DFT results

According to DFT-r2SCAN, MgPd2P (Pnma) has a formation energy from the elements of -0.68 eV per atom. According to DFT-r2SCAN, Cu2 F9 In1 Rb3 (C2/m, No. 12) has a formation energy from the elements of -2.53 eV per atom. According to DFT-r2SCAN, Cr1 Ni6 Sb1 (P4/mmm, No. 123) has a formation energy from the elements of -0.03 eV per atom. At the DFT-r2SCAN level, Mg2 O6 Sc1 Ta1 (R3, No. 146) shows a formation energy from the elements of -3.27 eV per atom.